Q: What does HSE06 hybrid DFT give for BaPt2Zn4 (#139)?
A: The ΔH_f is -0.4 eV per atom.

Q: What does DFT (PBEsol) give for Cs2RbMg3H9 (#166)?
A: The ΔH_f is -0.3 eV per atom.

Q: What does HSE06 hybrid DFT give for Sc2CuGa (#123)?
A: The calculated electronic band gap is 0.0 eV.

Q: What does HSE06 hybrid DFT give for Ru2NiAl3 (P-3m1) (+4.5% biaxial strain in the (0001) plane)?
A: The electronic DOS in a window of about ±0.2 eV centered on the Fermi energy is 0.193 states/eV per atom, the strain energy per atom is 64.91 meV/atom and the avg. in-plane stress (+ = tension) is 17.00 GPa.

Q: What does HSE06 hybrid DFT give for Ca2ScIO6 (#146)?
A: The ΔH_f is -2.2 eV per atom.

Task: estimate the CHGNet 0.3.0 (machine-learned potential) result for MoB3 (#166) (+2.4% biaxial strain in the (0001) plane).
Answer: minimum optical phonon frequency ω_min at the Γ point (imaginary modes negative) 120.2 cm⁻¹

Task: estimate the PET-OMat-S (machine-learned potential) result for ordered Mg0.25Zn0.75O (#25).
Answer: directionally averaged lattice thermal conductivity κ_L at room temperature 29.33 W m-1 K-1 and Tr(κ_L)/3 at room temperature with zero isotopic mass variance 31.26 W m-1 K-1

Q: What does DFT (PBEsol) give for Pd3Si2 (#166) (+2.4% biaxial strain in the (0001) plane, other dimensions held) (remark: without LO-TO splitting)?
A: The highest-frequency Γ mode without LO–TO splitting is 362 cm⁻¹.